Calculated properties

Crystal; Space group; Functional; Remark; Result
Tl₅FrBr₆; #12; HSE06; -; calculated band gap 3.34 eV
C₃₂H₂₈CaO₁₄PbS₄; #12; HSE06; -; "calculated minimum direct band gap 3.62 eV; calculated SOC-corrected band gap 3.55 eV; calculated direct band gap with SOC 3.59 eV"
TaGaBr₆; #12; r²SCAN+rVV10; -; "hole mass 2° off [101] 0.13 mₑ; hole mass 3° off [101̄] 0.51 mₑ; hole mass along the b-axis 21 mₑ"
C4H7N8NaO3; P-1; r²SCAN+rVV10; -; "elastic shear modulus 10.9 GPa; Young's modulus E 28.9 GPa; Poisson's ratio ν 0.32; ρ 1.83 g/cm³; bulk modulus under hydrostatic loading 22.8 GPa; elastic anisotropy (universal index) 8.3"
AlGaCa; #12; r2SCAN; -; "elastic shear modulus 37.1 GPa; Young's modulus E 91.3 GPa; Poisson's ratio ν 0.23; ρ 3.50 g/cm³; bulk modulus under hydrostatic loading 56.1 GPa; elastic anisotropy (universal index) 0.63"
Pr₂O₂IBr; #99; HSE06; 4f levels left out; "calculated minimum direct band gap 4.89 eV; calculated SOC-corrected band gap 4.54 eV; calculated direct band gap with SOC 4.58 eV"
AlGa₂PdY; #119; r2SCAN; -; calculated band gap 0.00 eV
Au₄PdZr; #12; r2SCAN; -; "imaginary dielectric function ε2 (interband only) at 0.5 eV 36; imaginary dielectric function ε2 (interband only) at 0.75 eV 39; imaginary dielectric function ε2 (interband only) at 1 eV 44; imaginary dielectric function ε2 (interband only) at 1.25 eV 35; imaginary dielectric function ε2 (interband only) at 1.5 eV 26; imaginary dielectric function ε2 (interband only) at 2 eV 20"